DFT results

Task: estimate the transition-state theory on r²SCAN+rVV10 result for one Kr atom in SiOCN glass (H atomic fraction 11%, model stoichiometry Si40O40N18C10H14) (remark: not checked against measurements; the glass is a bond-switching model; may hold only below about 10^4 Pa; uncertain by an order of magnitude or more; a real film may be far more permeable).
Answer: median log10 gas permeability over 5 cells (mol·m⁻¹·s⁻¹·Pa⁻¹, dilute limit, 25 °C) -40.5

Q: What does transition-state theory on r²SCAN+rVV10 give for one He atom in porous organosilicate glass (SiCOH) with two methyl groups to three Si (modelled as Si27C18O45H54) (at one cell's bottleneck, centred 2.95 Å from the nearest atom of the undisturbed glass, closest contact He to H 2.96 Å) (remark: not checked against measurements; the glass is a bond-switching model; may be far too high, as there is hardly a barrier; uncertain by an order of magnitude or more; a real film may be far more permeable)?
A: The log₁₀[P/(mol m⁻¹ s⁻¹ Pa⁻¹)] (that cell, dilute gas, 25 °C) is -11.9, the log₁₀[P/(mol m⁻¹ s⁻¹ Pa⁻¹)] (that cell, dilute gas, 200 °C) is -11.8 and the log₁₀[P/(mol m⁻¹ s⁻¹ Pa⁻¹)] (that cell, dilute gas, 400 °C) is -11.8.

Q: What does transition-state theory on r²SCAN+rVV10 give for one CO2 molecule in amorphous phase of SiO2 (at the bottleneck of one simulation cell, within a ring of 9 Si and 9 O, centered 2.4 Å from the nearest atom of the unperturbed glass, shortest contact C···O 2.53 Å) (remark: not checked against measurements; a learned potential made the glass; may hold only below about 10^4 Pa; uncertain by an order of magnitude or more; a real film may be far more permeable)?
A: The log₁₀[P/(mol m⁻¹ s⁻¹ Pa⁻¹)] (that cell, dilute gas, 25 °C) is -14.0.

Task: estimate the transition-state theory on r²SCAN+rVV10 result for one NH3 molecule in amorphous SiO2 (OH/Si = 1/6, modeled as Si36O75H6) (at the bottleneck of one simulation cell, within a ring of 10 Si and 10 O, centered 2.37 Å from the nearest atom of the unperturbed glass, shortest contact H···O 1.88 Å) (remark: not checked against measurements; the glass is a bond-switching model; may hold only below about 10^-1 Pa; a lower path may be missing; uncertain by an order of magnitude or more; a real film may be far more permeable).
Answer: log₁₀[P/(mol m⁻¹ s⁻¹ Pa⁻¹)] (that cell, dilute gas, 25 °C) -20.2

Task: estimate the transition-state theory on r²SCAN+rVV10 result for one H2O molecule in B- and P-doped silica glass with B:P:Si = 3:2:14 (simulated as Si28B6P4O75) (bottleneck ring of one model cell (6 Si, 1 B, 1 P, 8 O), center-to-nearest-atom distance 2.13 Å in the undisturbed glass, minimum contact distance 1.77 Å (H···O)) (remark: not checked against measurements; the glass is a bond-switching model; a lower path may be missing; uncertain by an order of magnitude or more; a real film may be far more permeable).
Answer: log₁₀[P/(mol m⁻¹ s⁻¹ Pa⁻¹)] (that cell, dilute gas, 200 °C) -16.5, log₁₀[P/(mol m⁻¹ s⁻¹ Pa⁻¹)] (that cell, dilute gas, 400 °C) -16.2 and log₁₀[P/(mol m⁻¹ s⁻¹ Pa⁻¹)] (that cell, dilute gas, 900 °C) -15.9

Q: What does transition-state theory on r²SCAN+rVV10 give for one CH4 molecule in organosilicate glass (SiCOH) with CH2 as a quarter of its bridges (modelled as Si32C16O48H32) (at one cell's bottleneck, in a ring of 8 Si, 3 C and 5 O atoms, centred 1.76 Å from the nearest atom of the undisturbed glass, closest contact H to H 1.90 Å) (remark: not checked against measurements; the glass is a bond-switching model; uncertain by an order of magnitude or more; a real film may be far more permeable)?
A: The log₁₀[P/(mol m⁻¹ s⁻¹ Pa⁻¹)] (that cell, dilute gas, 25 °C) is -28.9, the log₁₀[P/(mol m⁻¹ s⁻¹ Pa⁻¹)] (that cell, dilute gas, 200 °C) is -23.8 and the log₁₀[P/(mol m⁻¹ s⁻¹ Pa⁻¹)] (that cell, dilute gas, 400 °C) is -21.1.

Q: What does transition-state theory on r²SCAN+rVV10 give for one HF molecule in a-SiC:H with 42 at.% H (modeled as Si40C44H60) (at the critical doorway of a single cell, a ring made of 12 Si and 12 C, centred 1.52 Å from the nearest atom in the unperturbed glass structure, closest approach (H–H) of 1.15 Å) (remark: not checked against measurements; the glass is a bond-switching model; uncertain by an order of magnitude or more; a real film may be far more permeable)?
A: The log₁₀[P/(mol m⁻¹ s⁻¹ Pa⁻¹)] (that cell, dilute gas, 200 °C) is -23.3 and the log₁₀[P/(mol m⁻¹ s⁻¹ Pa⁻¹)] (that cell, dilute gas, 400 °C) is -20.9.

Task: estimate the transition-state theory on r²SCAN on r²SCAN+rVV10 geometries result for one He atom in SiBCN glass (H atomic fraction 8%, model stoichiometry Si28B24N54C8H10) (remark: not checked against measurements; the glass is a bond-switching model; uncertain by an order of magnitude or more; a real film may be far more permeable).
Answer: median log10 gas permeability over 5 cells (mol·m⁻¹·s⁻¹·Pa⁻¹, dilute limit, 25 °C) -18.8, median log10 gas permeability over 5 cells (mol·m⁻¹·s⁻¹·Pa⁻¹, dilute limit, 200 °C) -16.7 and median log10 gas permeability over 5 cells (mol·m⁻¹·s⁻¹·Pa⁻¹, dilute limit, 400 °C) -15.6

Q: What does transition-state theory on rev-vdW-DF2 on r²SCAN+rVV10 geometries give for one H2 molecule in amorphous sp²-BN (remark: not checked against measurements; the glass is a bond-switching model; for the intact gas, which may also react with the glass; uncertain by an order of magnitude or more; a real film may be far more permeable; in some cells the gas reacts beyond the saddle)?
A: The median log10 gas permeability over 5 cells (mol·m⁻¹·s⁻¹·Pa⁻¹, dilute limit, 25 °C) is -35.4, the median log10 gas permeability over 5 cells (mol·m⁻¹·s⁻¹·Pa⁻¹, dilute limit, 200 °C) is -27.2 and the median log10 gas permeability over 5 cells (mol·m⁻¹·s⁻¹·Pa⁻¹, dilute limit, 400 °C) is -23.1.

Task: estimate the transition-state theory on r²SCAN+rVV10 result for one Xe atom in OSG network (SiCOH) of composition Si22C22O33H66 with as many CH3 groups as silicon atoms (in the limiting constriction of one cell, whose centre lies 1.92 Å from the nearest atom of the undistorted network, shortest contact 2.77 Å for Xe···H) (remark: not checked against measurements; the glass is a bond-switching model; uncertain by an order of magnitude or more; a real film may be far more permeable).
Answer: log₁₀[P/(mol m⁻¹ s⁻¹ Pa⁻¹)] (that cell, dilute gas, 25 °C) -30.7, log₁₀[P/(mol m⁻¹ s⁻¹ Pa⁻¹)] (that cell, dilute gas, 200 °C) -24.6 and log₁₀[P/(mol m⁻¹ s⁻¹ Pa⁻¹)] (that cell, dilute gas, 400 °C) -21.4

Q: What does transition-state theory on r²SCAN+rVV10 give for one NO molecule in amorphous silicon oxycarbide with 9% C and no H (modelled as Si42C10O64) (at one cell's bottleneck, centred 2.82 Å from the nearest atom of the undisturbed glass, closest contact N to O 2.87 Å) (remark: not checked against measurements; the glass is a bond-switching model; the search can miss sites where the gas takes an electron or reacts; what the saddle joins is unconfirmed; the top is approximate, as no saddle converged; uncertain by an order of magnitude or more; a real film may be far more permeable)?
A: The log₁₀[P/(mol m⁻¹ s⁻¹ Pa⁻¹)] (that cell, dilute gas, 25 °C) is -11.6, the log₁₀[P/(mol m⁻¹ s⁻¹ Pa⁻¹)] (that cell, dilute gas, 200 °C) is -12.7, the log₁₀[P/(mol m⁻¹ s⁻¹ Pa⁻¹)] (that cell, dilute gas, 400 °C) is -13.1 and the log₁₀[P/(mol m⁻¹ s⁻¹ Pa⁻¹)] (that cell, dilute gas, 900 °C) is -13.4.

Q: What does transition-state theory on r²SCAN+rVV10 give for one Kr atom in hydrogenated amorphous silicon nitride (SiN:H) with 20% H (modelled as Si44N62H26) (at one cell's bottleneck, in a ring of 9 Si and 9 N atoms, centred 1.71 Å from the nearest atom of the undisturbed glass, closest contact Kr to H 2.30 Å) (remark: not checked against measurements; the glass is a bond-switching model; uncertain by an order of magnitude or more; a real film may be far more permeable)?
A: The log₁₀[P/(mol m⁻¹ s⁻¹ Pa⁻¹)] (that cell, dilute gas, 25 °C) is -51.7, the log₁₀[P/(mol m⁻¹ s⁻¹ Pa⁻¹)] (that cell, dilute gas, 200 °C) is -38.0 and the log₁₀[P/(mol m⁻¹ s⁻¹ Pa⁻¹)] (that cell, dilute gas, 400 °C) is -31.0.

Q: What does transition-state theory on r²SCAN+rVV10 give for one CO2 molecule in amorphous SiCN:H with a hydrogen content of 39 at.% (simulation cell Si36N22C28H54) (at the diffusion bottleneck of one supercell, ring containing 12 Si, 5 C and 7 N, centred 1.79 Å from the nearest atom of the undistorted network, closest approach O···H 1.99 Å) (remark: not checked against measurements; the glass is a bond-switching model; may hold only below about 10^4 Pa; for the intact gas, which may also react with the glass; uncertain by an order of magnitude or more; a real film may be far more permeable)?
A: The log₁₀[P/(mol m⁻¹ s⁻¹ Pa⁻¹)] (that cell, dilute gas, 25 °C) is -36.0.

Q: What does transition-state theory on r²SCAN+rVV10 give for one Xe atom in PSG with a cation fraction P/(P + Si) of 1/9 (model Si32P4O74) (single-cell bottleneck in a ring containing 9 silicon, 1 phosphorus and 10 oxygen atoms, center-to-nearest-atom distance 2.21 Å in the pristine glass, closest approach 2.89 Å between Xe and O) (remark: not checked against measurements; the glass is a bond-switching model; uncertain by an order of magnitude or more; a real film may be far more permeable)?
A: The log₁₀[P/(mol m⁻¹ s⁻¹ Pa⁻¹)] (that cell, dilute gas, 25 °C) is -53.9, the log₁₀[P/(mol m⁻¹ s⁻¹ Pa⁻¹)] (that cell, dilute gas, 200 °C) is -39.4, the log₁₀[P/(mol m⁻¹ s⁻¹ Pa⁻¹)] (that cell, dilute gas, 400 °C) is -32.0 and the log₁₀[P/(mol m⁻¹ s⁻¹ Pa⁻¹)] (that cell, dilute gas, 900 °C) is -24.5.

Task: estimate the transition-state theory on r²SCAN+rVV10 result for one H2O molecule in a-C:H with 36 at.% H (modeled as C96H54) (at the bottleneck of one cell, ring of 28 C atoms, centered 1.41 Å from the nearest atom of the unperturbed glass, shortest H–C distance 1.91 Å) (remark: not checked against measurements; the glass is a bond-switching model; for the intact gas, which may also react with the glass; uncertain by an order of magnitude or more; a real film may be far more permeable).
Answer: log₁₀[P/(mol m⁻¹ s⁻¹ Pa⁻¹)] (that cell, dilute gas, 200 °C) -25.9 and log₁₀[P/(mol m⁻¹ s⁻¹ Pa⁻¹)] (that cell, dilute gas, 400 °C) -22.6

Task: estimate the transition-state theory on r²SCAN+rVV10 result for one N2 molecule in hydrogenated amorphous Si network (H12Si108) in which 10% of the atoms are H (at the bottleneck of one cell, 11-membered Si ring, centered 1.28 Å from the nearest atom of the unperturbed glass, shortest contact N–H 2.22 Å) (remark: not checked against measurements; a learned potential made the glass; for the intact gas, which may also react with the glass; the gas is partly an ion, which semilocal DFT favours; uncertain by an order of magnitude or more; a real film may be far more permeable).
Answer: log₁₀[P/(mol m⁻¹ s⁻¹ Pa⁻¹)] (that cell, dilute gas, 25 °C) -59.5, log₁₀[P/(mol m⁻¹ s⁻¹ Pa⁻¹)] (that cell, dilute gas, 200 °C) -43.2 and log₁₀[P/(mol m⁻¹ s⁻¹ Pa⁻¹)] (that cell, dilute gas, 400 °C) -35.0